{"compound": "Ca2SeS", "space_group": "P4/mmm", "method": "PET-OMAD-S (machine-learned potential)", "polycrystalline transverse sound velocity [km/s]": 3.293, "θ_D from the mean sound velocity [K]": 377.3}
{"compound": "W₂Ti", "space_group": "P3̄m1", "method": "DFT (PBE)", "E_f [eV/atom]": -0.05}